DFT results

Within rev-vdW-DF2//r2SCAN+rVV10, Mo(CO)6 adsorbed on a full inhibitor layer of pivalic acid (bound by tBuCOOH → C5H9O2* + ½ H2; 3.9 per nm²), less one molecule per cell, on bare TiN(100) (1.78 nm² cell) (remark: not checked against measurements; its electronic state is in doubt) is found to have a molecular E_ads, negative for exothermic adsorption of -0.30 eV.
Within transition-state theory on rev-vdW-DF2//r2SCAN+rVV10, the reaction [C6H6N]* + HfCl4 → Cl* + [C6H6N]HfCl3 at a full inhibitor layer of aniline (bound by aniline → C6H6N* + ½ H2; 3.5 per nm²) on (2×1)-O/W(110) with 1/2 ML of O at 3-fold sites (10 Pa gas pressure, 1.70 nm² cell) (remark: not checked against measurements; from a constrained structure, not a true saddle; the top may be a constrained point on the way into the layer; with estimated vibrations) is found to have a kB T² d ln k/dT for the reaction from the adsorbed state at 250 °C of 1.61 eV, a log10[k(250 °C)/s⁻¹] for the adsorbed precursor state reacting of -2.8 and a lg of the reactive collision probability at the surface at 250 °C of -17.1.